Simulation summary

When GaN (space group P63/mmc) (at 1.5 GPa) is calculated with rVV10, the lattice parameter a is 3.220 angstrom, the cell length c is 6.773 angstrom, the crystallographic density D_x is 4.572 g/cm³, the average nearest-neighbour interatomic distance is 1.859 angstrom, the distance from nitrogen to the closest atom in its first coordination shell is 1.859 angstrom and the longest N bond length in the first coordination shell is 1.859 angstrom. In the lab, GaN (zincblende, wurtzite) at ambient pressure shows a density of 6.1 g/cm³ (300 K).